Computed values

* Mg2ZrFeRh4 (P4/mmm), In substituting for Mg (site 2 of 2), 1 in 8: r2SCAN substitution energy -0.2 eV